Computed values

DFT-HSE06 run on PbClBr (Pnma, no. 62) finished: a = 7.896 Å, b lattice parameter = 4.619 Å, c = 9.505 Å, density ρ = 6.181 g/cm^3, average nearest-neighbor distance = 2.910 Å, shortest interatomic distance d_min = 2.890 Å
DFT-r2SCAN run on ordered Ti₃Mo₀.₅W₀.₅Si₄ (Cmmm, no. 65) finished: density of states within about 0.4 eV of the Fermi energy = 0.546 states/eV per atom, energy of mixing ΔE_mix (reference states: Ti₃MoSi₄ and Ti₃WSi₄, both in space group Pmmm) = -0.440 meV/atom